Compound	System	Theory	Remark	Segregation energy from a substitutional site in bulk Mo (negative if bound) (most stable site) [eV]
Sc-doped Σ5 (210)[001] symmetric tilt grain boundary of bcc Mo	A = 0.89 nm² per solute	GGA-PBEsol	the same calculation in r2SCAN missed its lab check	-0.46